Compound  Symmetry  System  Theory  Result
tetragonal Hf₂Mn  I4/mmm  on the lattice of Ta2Mn  DFT-r2SCAN  mean nearest-neighbour distance 2.621 Å; mean bond length between the Hf site and its 14 nearest neighbours 2.924 Å
MgBeSn2P2As2  P1  +3% biaxial strain in the (001) plane, other dimensions held  DFT (LDA)  computed VBM–CBM gap 0.50 eV
TaNbAl  I4mm  -  DFT-r2SCAN  theoretical density 9.589 g/cm^3; mean nearest-neighbour distance 2.834 Å; a-axis lattice constant 3.429 Å; unit-cell edge length c 8.861 Å; mean bond length between the Al site and its 10 nearest neighbours 2.864 Å
cubic Nb₃Rh  Pm-3n  +1.5% biaxial strain in the (001) plane, other dimensions held  DFT-PBEsol  lowest optical phonon frequency at Γ (imaginary shown as negative) 100.8 1/cm
hexagonal Mg₂HgBN₃  P6₃/mmc  -  PET-OMat-S (machine-learned potential)  formation energy -0.39 eV atom⁻¹
tetragonal TiNi₃Li₂  P4/mmm  -  DFT-PBEsol  formation energy -0.10 eV atom⁻¹
LaIrGa3  I4mm  on the lattice of LaNiGa3  DFT-r2SCAN  mean density of states in a window of roughly ±0.2 eV centred on E_F 0.515 states/eV per atom
Hf2S  P63/mmc  +2.4% biaxial strain in the (10-10) plane  mBEEF  atomic volume 19.4 Å³/atom